Simulation summary

ZrTiSi2 (Pmmm) / GGA-PBEsol / K0 133 GPa